DFT results

Crystal; Symmetry; Theory; Remark; Result
PtN2Se2; C2/m; r²SCAN+rVV10; -; "hydrostatic pressure coefficient of the energy gap -44.3 meV/GPa; calculated change in band gap per unit volumetric strain 0.58 eV; calculated direct band gap deformation potential ∂E_g,dir/∂ln V -0.05 eV; bulk modulus 13.0 GPa"
Zr2Pd2AlBi; I-42d; DFT-HSE06; -; "calculated E_g (direct) 0.70 eV; bandgap calculated with spin–orbit coupling (SOC) 0.67 eV; calculated minimum direct band gap with spin-orbit coupling 0.67 eV"
MnAl; I41/amd; DFT-r2SCAN; -; "intraband plasma frequency 4.63 eV; Fermi velocity v_F (rms) 5.61 ×10⁵ m/s; ρλ 15.5 ×10⁻¹⁶ Ω m²; minimum plasma energy ħω_p 3.52 eV; ħω_p (max) 5.09 eV; best-axis ρλ 14.1 ×10⁻¹⁶ Ω m²"
Tutton salt Cs2Ni(SO4)2·6H2O; -; r²SCAN+U; -; "cesium electric field gradient (V_zz) 3.22 ×10²¹ V/m²; Cs quadrupolar asymmetry parameter η_Q 0.87; magnitude of the Cs quadrupole coupling constant 0.267 MHz; highest NQR transition frequency for Cs 0.053 MHz; nickel electric field gradient (V_zz) -2.32 ×10²¹ V/m²; Ni quadrupolar asymmetry parameter η_Q 0.64"
C14H30N4O10; P-1; r²SCAN+rVV10; -; "C44 7.6 GPa; C55 11.7 GPa; C66 10.8 GPa; C14 0.5 GPa; C15 3.7 GPa; C16 7.1 GPa"
NH4VBP2O8(OH); P21/c; r²SCAN+U; -; "hydrostatic pressure coefficient of the energy gap 5.6 meV/GPa; calculated change in band gap per unit volumetric strain -0.21 eV; calculated direct band gap deformation potential ∂E_g,dir/∂ln V -0.22 eV; volume dependence of the magnetic moment, ∂ln m/∂ln V -0.02; bulk modulus 37.0 GPa"
ordered SrMg0.5Zn0.5Bi2; I-4m2; r²SCAN+rVV10; -; volume per atom 30.3 Å^3/atom
AgV3O8; C2/m; DFT-r2SCAN; -; volume per atom 13.9 Å^3/atom
RaCa2(CO3)2F2; Cmcm; r²SCAN with spin–orbit coupling; -; "magnitude of the valence-band spin splitting 0.00 meV; linear-in-k valence-band spin-splitting parameter 0.00 eV Å; magnitude of the conduction-band spin splitting 0.00 meV; spin-splitting strength α in the conduction band 0.00 eV Å"
Mg3GeN; Pm-3m; DFT-r2SCAN; -; "volume-specific absorption cross-section σ_abs/V of a small sphere in H₂O (400–700 nm) 19 μm²/μm³; volume-specific absorption cross-section σ_abs/V of a small sphere in H₂O (700–1350 nm) 15 μm²/μm³"
ScRhPtIn; I-4m2; DFT-r2SCAN; -; calculated E_gap 0.00 eV
cubic Laves phase PuNi2; -; DFT-r2SCAN; -; "nickel electric field gradient (V_zz) -3.73 ×10²¹ V/m²; Ni quadrupolar asymmetry parameter η_Q 0.05; magnitude of the Ni quadrupole coupling constant 14.6 MHz; highest NQR transition frequency for Ni 7.31 MHz"
VTeSe; C2/m; r²SCAN+rVV10; -; "number of 4p electrons per selenium atom in filled states 4.4; occupied Se 4p band center relative to the Fermi level -3.40 eV"
Ba5(BO3)3Br; C2221; DFT-r2SCAN; -; "number of 4p electrons per bromine atom in filled states 5.8; band center ε_4p − E_VBM of occupied Br states -2.23 eV"
BaInSi; P63/mmc; DFT-r2SCAN; -; "imaginary part of the interband dielectric function at 0.5 eV 10; imaginary part of the interband dielectric function at 0.75 eV 12; imaginary part of the interband dielectric function at 1 eV 6.4; imaginary part of the interband dielectric function at 1.25 eV 6.7; imaginary part of the interband dielectric function at 1.5 eV 11; imaginary part of the interband dielectric function at 2 eV 17"
MnTiO3; Pnma; r²SCAN+U; -; "C44 93.8 GPa; C55 110 GPa; C66 98.2 GPa"
PaTe2Br2; C2/m; r²SCAN+rVV10; -; "bromine electric field gradient (V_zz) 10.8 ×10²¹ V/m²; Br quadrupolar asymmetry parameter η_Q 0.99; magnitude of the Br quadrupole coupling constant 80.4 MHz; highest NQR transition frequency for Br 46.3 MHz"
Ni2CuAl; I4/mmm; DFT-r2SCAN; -; "magnitude of the Cu quadrupole coupling constant 8.92 MHz; highest NQR transition frequency for Cu 4.46 MHz; aluminum electric field gradient (V_zz) -0.44 ×10²¹ V/m²; Al quadrupolar asymmetry parameter η_Q 0.00; magnitude of the Al quadrupole coupling constant 1.56 MHz; highest NQR transition frequency for Al 0.469 MHz"
KCu4As2; R-3m; DFT-r2SCAN; -; "number of 4p electrons per arsenic atom in filled states 4.3; occupied As 4p band center relative to the Fermi level -3.36 eV"
Ba4AuBi2; R-3m; r²SCAN+rVV10; -; "PDOS(E_F) of barium 5d orbitals per eV per atom of Ba 0.89; PDOS(E_F) of gold 5d orbitals per eV per atom of Au 0.014; PDOS(E_F) of bismuth 6s orbitals per eV per atom of Bi 0.084; PDOS(E_F) of bismuth 6p orbitals per eV per atom of Bi 0.077"
SrCaAgTe3; Cmcm; r²SCAN+rVV10; -; "imaginary part of the interband dielectric function at 3 eV 0.74; imaginary part of the interband dielectric function at 5 eV 8.4"
C14H12Cl3N5Os; C2/c; r²SCAN+rVV10; -; "average Bader volume of Os 12.7 Å^3; average Bader volume of C 10.8 Å^3; average Bader volume of N 12.6 Å^3; average Bader volume of H 5.7 Å^3; average Bader volume of Cl 29.9 Å^3"
Nb2FeIn; P4/mmm; DFT-r2SCAN; metallic, and in good metals electrons carry most of the heat; "Pugh ratio (K/G) 2.21; P-wave velocity V_P 5.23 km s⁻¹; sound velocity v_T (shear mode) 2.78 km s⁻¹; v_m 3.10 km s⁻¹; θ_D 359 K; minimal lattice thermal conductivity (k_min) 0.90 W/(m·K)"
Ni2CuIn; Pmmn; DFT-r2SCAN; -; "PDOS(E_F) of nickel 3d orbitals per eV per atom of Ni 0.55; PDOS(E_F) of copper 3d orbitals per eV per atom of Cu 0.12; PDOS(E_F) of indium 5s orbitals per eV per atom of In 0.053; PDOS(E_F) of indium 5p orbitals per eV per atom of In 0.30"